1. clinocervantite (antimony dioxide): r²SCAN E_f -1.5 eV per atom; vs experiment: Sb2O4 (phase not stated): formation enthalpy -907.5 kJ/mol (298 K)